First-principles data

[r2SCAN ΔSCF on HSE06 geometries] Al2O3/GaAs(001) stack (As-terminated substrate), mean line of the regular Ga atoms inside the GaAs in a stack (remark: one small model of the interface): Ga 2p core-level shift vs. GaCl3 gas (solid BE from the GaAs VBM, gas BE from the vacuum level) = -9.45 eV
[RPBE on rescaled r2SCAN geometries] intermetallic RhAl (Pm-3m), Cl_i defect, Cl incorporated from HCl with loss of H2, at its preferred site coordinated to 2 Al and 4 Rh (remark: not checked against measurements; the small cell strains the interstitial, raising its energy): solution energy E_sol excluding zero-point energy = 7.73 eV, solution energy including r2SCAN zero-point energy = 7.76 eV
[DD-PBE0 on HSE06 geometries] 4H-SiC, N_C-V_Si complex, 4H polytype, charge -2, spin 1/2, on the hexagonal site of C and the quasi-cubic site of Si, about C1 symmetry, nucleus: Si with 4 C at 1.83 to 1.90 Å, 1.83 Å from the atom with the most spin, the lower in isotropic coupling's size of 2 such (remark: the isotropic part lacks core polarization): ²⁹Si isotropic hyperfine coupling constant = 28.3 MHz, ²⁹Si anisotropic hyperfine parameter b (with A∥ = a + 2b) = 0.78 MHz
[RPBE] interstitial N at the coincidence interface of Al3Sc(111) with N-terminated TiN(111), area per solute 0.87 nm², supercell with 1:4 surface cells, rotation angle 0°, in-plane strains in TiN of -3.4% and -3.4% (remark: not checked against measurements; an idealized interface, with no sites tried inside the TiN): segregation energy at the most stable site, relative to an interstitial site in bulk Al3Sc (negative = favourable) = -0.18 eV
[transition-state theory on optB88-vdW//r2SCAN+rVV10] pristine TiN(100), reaction [C2H6N]* + Ru(C6H6)(chd) → [C2H6N]Ru(C6H6)* + chd (Ru(C6H6)(chd) = (benzene)(1,3-cyclohexadiene)ruthenium) at a full inhibitor layer of bis(dimethylamino)dimethylsilane (bound by SiMe2(NMe2)2 → SiC4H12N* + C2H6N*; 1.1 per nm²), 1.78 nm² slab cell, gas phase at 10 Pa (remark: not checked against measurements; from a constrained structure, not a true saddle; its electronic state is in doubt; the true top may be higher; with estimated vibrations): log10 of the rate constant from the adsorbed state in s⁻¹ at 250 °C = -11.6
[ωB97M-V without VV10//ωB97X-D3(BJ)] gaseous GaMe3(OH2), name: aquatrimethylgallium: electric dipole moment = 3.00 D
[PBEsol on rescaled r2SCAN geometries] intermetallic NiAl (Pm-3m), suspended (111)-oriented film, 0.74 nm in thickness,, 9 atomic layers, Al-terminated on both sides, ordered F adlayer of 7.1 atoms/nm² on the top surface, T = 300 K, transport along [1-21] (remark: not checked against measurements): ballistic conductance per unit width at E − EF = -0.2 eV = 7.64 G₀/nm, ballistic conductance per unit width at E − EF = -0.1 eV = 8.27 G₀/nm, ballistic conductance per unit width at E − EF = +0.1 eV = 10.1 G₀/nm, ballistic conductance per unit width at E − EF = +0.2 eV = 10.5 G₀/nm
[HSE06 ΔSCF] SiO2 on Si0.75Ge0.25(110) biaxially strained to the Si lattice constant, O atom (bonded to 2 Si at 1.61 to 1.71 Å with an angle of 130°; 2.7 Å from the defect's centre; 1.4 Å into the amorphous SiO2 from the interface) at interstitial H (charge -1; at the interface) in a stack (remark: atoms' shifts narrowly missed their lab check; one small model of the interface): O 1s XPS peak shift toward higher binding energy from the average position inside the amorphous SiO2 before the defect is introduced = -1.81 eV
[dielectric-dependent range-separated hybrid r2SCAN] free-standing phosphorene monolayer with Cl at one P site: stable defect charge q (EF = midgap) = 0.00 e, upper end of the range of stable charges = 0.00 e, stable charge state, min. = -1 e
[harmonic transition-state theory on optB88-vdW//rev-vdW-DF2] the reaction Ir(acac)3* → Ir(CH3C(O)CC(CH3)O)(acac)2* + H* on Ir(111) precovered with 1.9 acac per nm², 1.61 nm² cell, acac: acetylacetonate (remark: the same calculation in rev-vdW-DF2 missed its lab check on clean surfaces' barriers; the barrier may be too high, as the path starts above the reactants' lowest state; any barrier to entering the layer is left out; may be too fast, as any rise to the separated fragments isn't counted): log10(reaction probability per collision from the gas) at 300 °C, site blocking by the layer ignored = -7.1
[r2SCAN with semicore states] amorphous InGaZnO_x (In/Ga/Zn molar ratio 5/1/3), O atom (bonded to 2 In and 1 Zn at 1.94 to 2.10 Å), no defects, quench #4 (remark: such values missed their lab check; a learned potential made the glass): ¹⁷O NMR quadrupolar coupling parameter C_Q = 4.03 MHz
[DD-PBE0 on HSE06 geometries] β-Ga2O3 (C2/m), Cr on Ga's site, charge +1, spin 1, on the Ga site with 6 O at a mean 2.00 Å, about Cs symmetry, nucleus: Cr with 6 O at 1.85 to 2.02 Å, part of the defect and with the most spin (remark: transition-metal guests' couplings missed their lab check; the orbital term is left out, and may be large): isotropic component of the chromium-53 hyperfine tensor = 29.0 MHz, ⁵³Cr dipolar hyperfine coupling A_dip (A∥ = A_iso + 2A_dip) = -9.48 MHz
[r2SCAN] bixbyite In2O3 (Ia-3), C on O's site next to N on O's site, charge +3, atom: C with 1 N at 1.29 Å, 2 O at 1.33 to 1.36 Å and 1 In at 2.60 Å, part of the defect: net Bader charge on C in the ground state = 1.95 e
[r2SCAN] intermetallic TiAl3 (I4/mmm), B_i defect, in 1 bar B2H6 + 1 bar H2, provided no compound precipitates (remark: not checked against measurements): log₁₀ solubility of B (B/host atomic ratio) at 100 °C = -6.5
[HSE06] monoclinic HfO2 (P21/c), Al on Hf's site next to interstitial H, net spin 1 μB at charge -1 and 0 μB at charge -2, in a metastable form at charge -1 (remark: one charge is never the lowest (negative U); it has rearranged away from the named sites; such values missed their lab check): Franck–Condon shift dFC in charge state -1, from the geometry of charge state -2 = 1.62 eV, Franck–Condon shift dFC in charge state -2, from the geometry of charge state -1 = 1.97 eV
[DD-RSH-CAM] periclase (MgO), Cr_Mg defect (remark: this method missed its lab check on levels): photoluminescence linewidth at 300 K for recombination of a valence-band hole with the defect in charge state 0 = 0.90 eV
[rev-vdW-DF2//r2SCAN+rVV10] hydroxylated anatase-phase TiO2 (001), terminal OH site density 4.7 per nm², reaction O-H* + SiMe3(NMe2) → O-SiMe3* + HNMe2 (first ligand exchange), surface cell area 1.28 nm² (remark: not checked against measurements): energy change on going from the separated reactants to the separated products = -0.97 eV, energy change from separated reactants to products still adsorbed on the surface = -1.33 eV, energy required to desorb the gaseous product = 0.36 eV
[LAK on r2SCAN geometries] amorphous InGaZnO_x (In/Ga/Zn molar ratio 1/3/6), O atom (bonded to 1 Ga and 2 Zn; 3.70 Å from the defect) at an O vacancy holding two H (charge +2; as one H on metal and a hydroxyl; the missing O was bonded to 1 In, 1 Ga and 2 Zn; nearest metals Ga at 1.9 Å, Zn at 2.0 Å, Zn at 2.2 Å, In at 3.1 Å and Ga at 3.5 Å) (remark: such values missed their lab check; a learned potential made the glass): ¹⁷O NMR quadrupolar coupling parameter C_Q = 3.78 MHz
[rev-vdW-DF2] atomic H adsorbed on Co/Si-terminated CoSi(100) precovered with 3.8 CO per nm², 1.56 nm² cell (remark: this method missed its lab check on clean surfaces; the clean surface's cell may differ in width): weakening of adsorption relative to the clean surface (positive if weaker) = 0.04 eV
[optB88-vdW//r2SCAN+rVV10] clean Mo(110) surface, reaction [C6H17N2Si]* + Mo(PhEt)2 → [C6H17N2Si]Mo(PhEt)* + PhEt (Mo(PhEt)2 = bis(ethylbenzene)molybdenum) at a full inhibitor layer of bis(dimethylamino)dimethylsilane (bound by SiMe2(NMe2)2 → SiC6H17N2* + ½ H2; 2.0 per nm²), 1.54 nm² surface unit cell (remark: not checked against measurements; a structure isn't fully relaxed): ΔEr for non-interacting reactants going to non-interacting products = 2.27 eV
[PBEsol] hydroxylated α-cristobalite SiO2(101) (single silanols, 4.9 OH/nm²), band of the Si-O stretch of OH bonded to Si (mixed with the motion of the slab's own bonds; one mode per cell) at the reacting site after the step O-H* + InMe3 → O-InMe2* + CH4, 1.6 nm² supercell (remark: the product may have lower forms): bond length averaged over the stretching bonds = 1.638 angstrom
[HSE06-D3//r2SCAN+rVV10] BCl3 on hydroxyl-covered wurtzite ZnO (10-10) with μ1-OH, bridging OH and H2O densities of 3.0, 3.0 and 3.0 nm⁻², respectively, adsorbed without dissociation, 0.75/nm² (remark: not checked against measurements; at best metastable, as a reacted form is lower in r2SCAN+rVV10; a bond of the surface opens): binding energy to the surface (negative if bound) = -1.98 eV
[r2SCAN] amorphous InGaZnO4 quenched at 3 K/ps, O atom (neighbours Zn at 2.10 Å (which has 4 O), In at 2.15 Å (6 O), In at 2.18 Å (6 O), In at 2.32 Å (6 O); 2.55 Å from the defect) at interstitial H (charge -1; as H on metal; nearest metals Zn at 1.8 Å, In at 2.0 Å, Zn at 2.1 Å, Ga at 3.1 Å and Ga at 3.4 Å) (remark: not checked against measurements; a learned potential made the glass; usually not the lowest form at this charge; includes a lasting rearrangement of the glass; without the cell's charged background, about 0.2 eV higher per unit of positive charge; with the core hole its sign may differ): initial-state O 1s core-level shift (CLS) from the mean O binding energy in the defect-free film = -0.44 eV, O 1s binding energy shift in the initial-state approximation, relative to the same atom without the defect = -0.59 eV
[ωB97M-V//PBE0-D3(BJ)] gas-phase reaction Al(N(CH3)2)2(dmap) → Al(CH3N(CH3)CH2CH(CH2)O)(N(CH3)2) + HN(CH3)2, dmap: 1-dimethylamino-2-propoxide (remark: not checked against measurements): molar enthalpy of reaction at 298 K = 205.0 kJ/mol